DFT results

According to DFT-r2SCAN, K2NiF4-type Rb2MgF4 (anion: F) has a hydrolysis energy (forming HF) of 0.54 eV per H₂O.